Compound, Space group, Functional, Result
La3NiN, Pnma, r²SCAN, magnitude of C_Q(N) 0.273 MHz; highest zero-field quadrupole resonance frequency of the N nuclei 0.250 MHz
Cs2LiTiCl6, Immm, r2SCAN+U+rVV10, magnitude of C_Q(Li) 0.018 MHz; highest zero-field quadrupole resonance frequency of the Li nuclei 0.009 MHz; principal component of the electric field gradient at the titanium site 8.86 ×10²¹ V/m²; titanium electric field gradient (EFG) asymmetry parameter 0.11; magnitude of C_Q(Ti) 52.9 MHz; highest zero-field quadrupole resonance frequency of the Ti nuclei 11.3 MHz